First-principles data

α-quartz silica (No. 154), point defect Au(Si), charge +1, spin 1, about C1 symmetry, nucleus: O with 2 Si at 1.59 to 1.63 Å, 4.06 Å from the atom with the most spin by DD-PBE0 on HSE06 geometries => ¹⁷O hyperfine coupling (A_xx + A_yy + A_zz)/3 -2.72 MHz, ¹⁷O dipolar hyperfine coupling T (A∥ = a_iso + 2T) -4.39 MHz, quadrupolar coupling constant χ of oxygen-17 -4.85 MHz, site spin magnetisation (Voronoi-cell integration) 0.044 electrons
monoclinic hafnium oxide (No. 14), Oᵢ–Oᵢ, charge -1, spin 1/2, about C1 symmetry, nucleus: O with 1 O at 1.46 Å and 3 Hf at 2.17 to 2.79 Å, part of the defect, 4.48 Å from the atom with the most spin by PBEsol on HSE06 geometries (remark: this charge is never the stable one) => ¹⁷O hyperfine coupling (A_xx + A_yy + A_zz)/3 0.10 MHz, ¹⁷O dipolar hyperfine coupling T (A∥ = a_iso + 2T) -0.18 MHz, quadrupolar coupling constant χ of oxygen-17 -17.6 MHz, site spin magnetisation (Voronoi-cell integration) 0.001 electrons
alpha-Al2O3 (R-3c), C on Al's site, charge +2, spin 1/2, about C1 symmetry, nucleus: O with 4 Al at 1.88 to 2.04 Å, 2.44 Å from the atom with the most spin by DD-PBE0 on HSE06 geometries => ¹⁷O hyperfine coupling (A_xx + A_yy + A_zz)/3 -24.6 MHz, ¹⁷O dipolar hyperfine coupling T (A∥ = a_iso + 2T) -23.4 MHz, quadrupolar coupling constant χ of oxygen-17 -0.92 MHz, site spin magnetisation (Voronoi-cell integration) 0.132 electrons
monoclinic zirconia, Hᵢ–F(O), charge +1, spin 1/2, on the O site with 3 Zr at a mean 2.09 Å, about C1 symmetry, nucleus: O with 4 Zr at 2.17 to 2.25 Å, 2.21 Å from the atom with the most spin by r2SCAN on HSE06 geometries (remark: this charge is never the stable one; in a test radical the isotropic part was over 25% off the all-electron value) => ¹⁷O hyperfine coupling (A_xx + A_yy + A_zz)/3 -3.60 MHz, ¹⁷O dipolar hyperfine coupling T (A∥ = a_iso + 2T) -3.15 MHz
wurtzite ZnO (P63mc), Pt on Zn's site, charge +1, spin 1/2, about Cs symmetry, nucleus: O with 4 Zn at 1.98 to 1.99 Å, 3.4 Å from the atom with the most spin by r2SCAN on HSE06 geometries (remark: in a test radical the isotropic part was over 25% off the all-electron value) => ¹⁷O hyperfine coupling (A_xx + A_yy + A_zz)/3 -15.2 MHz, ¹⁷O dipolar hyperfine coupling T (A∥ = a_iso + 2T) -2.58 MHz
magnesium oxide, Hᵢ–V(Mg), charge +1, spin 1, about Cs symmetry, nucleus: O with 5 Mg at 2.12 to 2.23 Å, 2.96 Å from the atom with the most spin by DD-PBE0 on HSE06 geometries (remark: HSE06, which gave the structure, may spread the hole too far) => ¹⁷O hyperfine coupling (A_xx + A_yy + A_zz)/3 -24.4 MHz, ¹⁷O dipolar hyperfine coupling T (A∥ = a_iso + 2T) -59.4 MHz, quadrupolar coupling constant χ of oxygen-17 -15.3 MHz, site spin magnetisation (Voronoi-cell integration) 0.804 electrons
monoclinic ordered Hf₀.₅Zr₀.₅O₂ (No. 7), Oᵢ–Oᵢ, polar orthorhombic phase, Hf and Zr in alternate (001) planes, charge +1, spin 1/2, about C1 symmetry, nucleus: O with 1 O at 1.32 Å, 2 Hf at 2.15 to 2.20 Å and 1 Zr at 2.82 Å, part of the defect, 1.32 Å from the atom with the most spin by DD-PBE0 on HSE06 geometries (remark: this charge is never the stable one) => ¹⁷O hyperfine coupling (A_xx + A_yy + A_zz)/3 -26.8 MHz, ¹⁷O dipolar hyperfine coupling T (A∥ = a_iso + 2T) -58.5 MHz, quadrupolar coupling constant χ of oxygen-17 -14.8 MHz, site spin magnetisation (Voronoi-cell integration) 0.319 electrons